The (100) surface plane of CaCu₃O₄ (calcium copper oxide) (Pm3̄n) (a half layer of CaCu₂ termination above CuO₄, from the bulk band edges) was studied in DFT-HSE06, where its IP equals 3.68 eV.
The (101̄0) surface plane of MgZnO₂ (magnesium zinc oxide) (P3m1) (ZnO termination above MgO, from the bulk band edges) was studied in DFT-r2SCAN, where its IP equals 6.56 eV.
The (211) surface plane of Y₃Au₃Sb₄ (yttrium gold antimonide) (I4̄3d) (Sb termination above Y, from the bulk band edges) was studied in DFT-HSE06, where its IP equals 4.62 eV.
Within r2SCAN+rVV10, the (100) TeSe₅ surface (C2) (2 Se termination above TeSe, from the bulk band edges) is found to have an IP of 5.21 eV.
The (001) surface of K2In2B2P4O16(OH)2 (P-1) (ending in O over K, from the bulk band edges) was studied in DFT-HSE06, where its IP equals 8.31 eV.
The (100) surface of HgP2 (Pna21) (ending in Hg over P, from the bulk band edges) was studied in DFT-HSE06, where its IP equals 5.14 eV.
The (010) surface plane of KLiYF₅ (potassium lithium yttrium fluoride) (P2₁/c) (F termination above Li, from the bulk band edges) was studied in DFT-r2SCAN, where its IP equals 8.78 eV.
Within DFT-HSE06, the (101̄) surface plane of BaGa₂As₂ (barium gallium arsenide) (P2₁/c) (Ga termination above BaGaAs₂, from the bulk band edges) is found to have an IP of 4.04 eV.
the (201̄) K₂SmP₂S₇ surface (C2) (S termination above SmS₃, from the bulk band edges) was studied in r2SCAN+rVV10 (remark: 4f levels left out), where its IP equals 5.72 eV.
Within DFT-HSE06, the (210) pyrite-type ZnSe₂ surface (Pa3̄) (a half layer of Zn termination above Se, from the bulk band edges) is found to have an IP of 5.66 eV.
the (110) Ca₃AsN surface (Pm3̄m) (a half layer of Ca termination above CaAsN, from the bulk band edges) was studied in DFT-r2SCAN (remark: The ionisation energy lies outside the usual range, so it may be wrong), where its IP equals 1.73 eV.
Within DFT-r2SCAN, the (101̄) surface plane of NbO₂ (niobium oxide) (P2₁/c) (O termination above O and Nb, from the bulk band edges) is found to have an IP of 5.14 eV.